Relaxed structures from a DFT study of NiAl (Pm-3m); in tension along [221]

They can include metastable forms, forms that only their symmetry keeps from distorting, and reference structures, such as a clean host or a free molecule. Many lattices were held, and may come from another functional.

The crystal (NiAl), relaxed in r2SCAN with its tensile strain held at 1% and its other strains free:
{"group": "C2/m", "cell": {"a": 4.084, "b": 4.048, "c": 2.846, "beta": 90.37}, "sites": [["Al", "2d", 0, 0.5, 0.5], ["Ni", "2a", 0, 0, 0]]}

The crystal (NiAl), relaxed in r2SCAN with its tensile strain held at 2.5% and its other strains free:
{"group": "C2/m", "cell": {"a": 4.141, "b": 4.051, "c": 2.828, "beta": 90.96}, "sites": [["Al", "2d", 0, 0.5, 0.5], ["Ni", "2a", 0, 0, 0]]}

The crystal (NiAl), relaxed in r2SCAN with its tensile strain held at 5% and its other strains free:
{"group": "C2/m", "cell": {"a": 4.234, "b": 4.054, "c": 2.804, "beta": 91.97}, "sites": [["Al", "2d", 0, 0.5, 0.5], ["Ni", "2a", 0, 0, 0]]}

The crystal (NiAl), relaxed in r2SCAN with its tensile strain held at 7.5% and its other strains free:
{"group": "C2/m", "cell": {"a": 4.324, "b": 4.055, "c": 2.785, "beta": 93.04}, "sites": [["Al", "2d", 0, 0.5, 0.5], ["Ni", "2a", 0, 0, 0]]}

The crystal (NiAl), relaxed in r2SCAN with its tensile strain held at 10% and its other strains free:
{"group": "C2/m", "cell": {"a": 4.412, "b": 4.054, "c": 2.771, "beta": 94.16}, "sites": [["Al", "2d", 0, 0.5, 0.5], ["Ni", "2a", 0, 0, 0]]}

The crystal (NiAl), relaxed in r2SCAN with its tensile strain held at 12.5% and its other strains free:
{"group": "C2/m", "cell": {"a": 4.499, "b": 4.053, "c": 2.76, "beta": 95.35}, "sites": [["Al", "2d", 0, 0.5, 0.5], ["Ni", "2a", 0, 0, 0]]}

The crystal (NiAl), relaxed in r2SCAN with its tensile strain held at 15% and its other strains free:
{"group": "C2/m", "cell": {"a": 4.583, "b": 4.05, "c": 2.75, "beta": 96.62}, "sites": [["Al", "2d", 0, 0.5, 0.5], ["Ni", "2a", 0, 0, 0]]}

The crystal (NiAl), relaxed in r2SCAN with its tensile strain held at 17.5% and its other strains free:
{"group": "C2/m", "cell": {"a": 4.666, "b": 4.047, "c": 2.743, "beta": 97.91}, "sites": [["Al", "2d", 0, 0.5, 0.5], ["Ni", "2a", 0, 0, 0]]}

The crystal (NiAl), relaxed in r2SCAN with its tensile strain held at 22.5% and its other strains free:
{"group": "C2/m", "cell": {"a": 4.825, "b": 4.037, "c": 2.736, "beta": 100.8}, "sites": [["Al", "2b", 0, 0.5, 0], ["Ni", "2c", 0, 0, 0.5]]}

The crystal (NiAl), relaxed in r2SCAN with its tensile strain held at 25% and its other strains free:
{"group": "C2/m", "cell": {"a": 4.907, "b": 4.034, "c": 2.731, "beta": 102.18}, "sites": [["Al", "2b", 0, 0.5, 0], ["Ni", "2c", 0, 0, 0.5]]}

The crystal (NiAl), relaxed in r2SCAN with its tensile strain held at 20% and its other strains free:
{"group": "C2/m", "cell": {"a": 4.747, "b": 4.041, "c": 2.739, "beta": 99.32}, "sites": [["Al", "2b", 0, 0.5, 0], ["Ni", "2c", 0, 0, 0.5]]}

The crystal (NiAl), relaxed in PBEsol with its tensile strain held at 1% and its other strains free:
{"group": "C2/m", "cell": {"a": 4.089, "b": 4.052, "c": 2.85, "beta": 90.38}, "sites": [["Al", "2d", 0, 0.5, 0.5], ["Ni", "2a", 0, 0, 0]]}

The crystal (NiAl), relaxed in PBEsol with its tensile strain held at 2.5% and its other strains free:
{"group": "C2/m", "cell": {"a": 4.146, "b": 4.055, "c": 2.831, "beta": 90.97}, "sites": [["Al", "2d", 0, 0.5, 0.5], ["Ni", "2a", 0, 0, 0]]}

The crystal (NiAl), relaxed in PBEsol with its tensile strain held at 5% and its other strains free:
{"group": "C2/m", "cell": {"a": 4.238, "b": 4.057, "c": 2.807, "beta": 92.02}, "sites": [["Al", "2d", 0, 0.5, 0.5], ["Ni", "2a", 0, 0, 0]]}

The crystal (NiAl), relaxed in PBEsol with its tensile strain held at 7.5% and its other strains free:
{"group": "C2/m", "cell": {"a": 4.329, "b": 4.057, "c": 2.787, "beta": 93.1}, "sites": [["Al", "2d", 0, 0.5, 0.5], ["Ni", "2a", 0, 0, 0]]}

The crystal (NiAl), relaxed in PBEsol with its tensile strain held at 10% and its other strains free:
{"group": "C2/m", "cell": {"a": 4.416, "b": 4.055, "c": 2.775, "beta": 94.26}, "sites": [["Al", "2d", 0, 0.5, 0.5], ["Ni", "2a", 0, 0, 0]]}

The crystal (NiAl), relaxed in PBEsol with its tensile strain held at 12.5% and its other strains free:
{"group": "C2/m", "cell": {"a": 4.502, "b": 4.053, "c": 2.762, "beta": 95.49}, "sites": [["Al", "2d", 0, 0.5, 0.5], ["Ni", "2a", 0, 0, 0]]}

The crystal (NiAl), relaxed in PBEsol with its tensile strain held at 15% and its other strains free:
{"group": "C2/m", "cell": {"a": 4.585, "b": 4.049, "c": 2.755, "beta": 96.81}, "sites": [["Al", "2d", 0, 0.5, 0.5], ["Ni", "2a", 0, 0, 0]]}

The crystal (NiAl), relaxed in PBEsol with its tensile strain held at 17.5% and its other strains free:
{"group": "C2/m", "cell": {"a": 4.666, "b": 4.044, "c": 2.749, "beta": 98.18}, "sites": [["Al", "2d", 0, 0.5, 0.5], ["Ni", "2a", 0, 0, 0]]}

The crystal (NiAl), relaxed in PBEsol with its tensile strain held at 22.5% and its other strains free:
{"group": "C2/m", "cell": {"a": 4.825, "b": 4.034, "c": 2.742, "beta": 101.09}, "sites": [["Al", "2d", 0, 0.5, 0.5], ["Ni", "2a", 0, 0, 0]]}

The crystal (NiAl), relaxed in PBEsol with its tensile strain held at 25% and its other strains free:
{"group": "C2/m", "cell": {"a": 4.909, "b": 4.034, "c": 2.735, "beta": 102.38}, "sites": [["Al", "2d", 0, 0.5, 0.5], ["Ni", "2a", 0, 0, 0]]}

The crystal (NiAl), relaxed in PBEsol with its tensile strain held at 20% and its other strains free:
{"group": "C2/m", "cell": {"a": 4.746, "b": 4.038, "c": 2.746, "beta": 99.61}, "sites": [["Al", "2d", 0, 0.5, 0.5], ["Ni", "2a", 0, 0, 0]]}

The crystal (NiAl), relaxed in RPBE with its tensile strain held at 1% and its other strains free:
{"group": "C2/m", "cell": {"a": 4.163, "b": 4.126, "c": 2.901, "beta": 90.38}, "sites": [["Al", "2d", 0, 0.5, 0.5], ["Ni", "2a", 0, 0, 0]]}

The crystal (NiAl), relaxed in RPBE with its tensile strain held at 2.5% and its other strains free:
{"group": "C2/m", "cell": {"a": 4.221, "b": 4.129, "c": 2.881, "beta": 90.95}, "sites": [["Al", "2d", 0, 0.5, 0.5], ["Ni", "2a", 0, 0, 0]]}

The crystal (NiAl), relaxed in RPBE with its tensile strain held at 5% and its other strains free:
{"group": "C2/m", "cell": {"a": 4.316, "b": 4.133, "c": 2.856, "beta": 91.97}, "sites": [["Al", "2d", 0, 0.5, 0.5], ["Ni", "2a", 0, 0, 0]]}

The crystal (NiAl), relaxed in RPBE with its tensile strain held at 7.5% and its other strains free:
{"group": "C2/m", "cell": {"a": 4.408, "b": 4.133, "c": 2.835, "beta": 93.04}, "sites": [["Al", "2d", 0, 0.5, 0.5], ["Ni", "2a", 0, 0, 0]]}

The crystal (NiAl), relaxed in RPBE with its tensile strain held at 10% and its other strains free:
{"group": "C2/m", "cell": {"a": 4.498, "b": 4.131, "c": 2.822, "beta": 94.17}, "sites": [["Al", "2d", 0, 0.5, 0.5], ["Ni", "2a", 0, 0, 0]]}

The crystal (NiAl), relaxed in RPBE with its tensile strain held at 12.5% and its other strains free:
{"group": "C2/m", "cell": {"a": 4.586, "b": 4.129, "c": 2.809, "beta": 95.37}, "sites": [["Al", "2d", 0, 0.5, 0.5], ["Ni", "2a", 0, 0, 0]]}

The crystal (NiAl), relaxed in RPBE with its tensile strain held at 15% and its other strains free:
{"group": "C2/m", "cell": {"a": 4.672, "b": 4.126, "c": 2.8, "beta": 96.64}, "sites": [["Al", "2d", 0, 0.5, 0.5], ["Ni", "2a", 0, 0, 0]]}

The crystal (NiAl), relaxed in RPBE with its tensile strain held at 17.5% and its other strains free:
{"group": "C2/m", "cell": {"a": 4.756, "b": 4.121, "c": 2.793, "beta": 97.97}, "sites": [["Al", "2d", 0, 0.5, 0.5], ["Ni", "2a", 0, 0, 0]]}

The crystal (NiAl), relaxed in RPBE with its tensile strain held at 22.5% and its other strains free:
{"group": "C2/m", "cell": {"a": 4.918, "b": 4.11, "c": 2.787, "beta": 100.86}, "sites": [["Al", "2b", 0, 0.5, 0], ["Ni", "2c", 0, 0, 0.5]]}

The crystal (NiAl), relaxed in RPBE with its tensile strain held at 25% and its other strains free:
{"group": "C2/m", "cell": {"a": 5.004, "b": 4.109, "c": 2.781, "beta": 102.11}, "sites": [["Al", "2b", 0, 0.5, 0], ["Ni", "2c", 0, 0, 0.5]]}

The crystal (NiAl), relaxed in RPBE with its tensile strain held at 20% and its other strains free:
{"group": "C2/m", "cell": {"a": 4.837, "b": 4.115, "c": 2.791, "beta": 99.39}, "sites": [["Al", "2b", 0, 0.5, 0], ["Ni", "2c", 0, 0, 0.5]]}
